First-principles data

Rb₃Sn₄Br₁₂ (space group Im3̄) was studied in r²SCAN+rVV10, where its imaginary part of the interband dielectric function at 0.5 eV equals 0.25, its imaginary part of the interband dielectric function at 0.75 eV equals 0.14, its imaginary part of the interband dielectric function at 1 eV equals 0.08, its imaginary part of the interband dielectric function at 1.25 eV equals 0.05, its imaginary part of the interband dielectric function at 1.5 eV equals 0.03 and its imaginary part of the interband dielectric function at 2 eV equals 0.14.
Within r2SCAN, Hf₂ZrC₃ (space group P3̄m1) is found to have an imaginary part of the interband dielectric function at 3 eV of 10 and an imaginary part of the interband dielectric function at 5 eV of 9.3.